| crystal | space group | system | functional | remark | result |
|---|---|---|---|---|---|
| orthorhombic CsVSe3 | C2221, No. 20 | - | PET-OMat-S (machine-learned potential) | without LO-TO splitting | highest phonon wavenumber at q = 0 (without LO–TO splitting) 380 cm^-1 |
| monoclinic Al2Se5 | C2/m, No. 12 | under uniaxial strain of -2% in the [010] direction | optB88-vdW | - | mean atomic volume 25.2 Å³/atom |
| tetragonal Fe2CoNiPd4P4 | I-42m, No. 121 | strained +2.25% in shear between [100] and [001] | WC | - | computed VBM–CBM gap 0.00 eV |
| monoclinic Sr6SSe3Te2 | C2/m, No. 12 | - | PBEsol | without LO-TO splitting | highest phonon wavenumber at q = 0 (without LO–TO splitting) 183 cm^-1 |
| tetragonal LaHf2Ga2 | I4/mmm, No. 139 | - | AM05 | - | ΔHf -0.38 eV/atom |
| tetragonal Be2CdPbSe4 | I-4, No. 82 | - | r²SCAN | - | lowest ω_opt(Γ) (< 0 if imaginary) 47.90 cm^-1 |
| tetragonal AgCuSn4 | P4/mmm, No. 123 | - | PBEsol | - | lowest ω_opt(Γ) (< 0 if imaginary) 53.74 cm^-1 |
| CuAu-ordered GaAlN2 | - | - | HSE06+BSE | - | BSE refractive index at 589 nm 2.349 |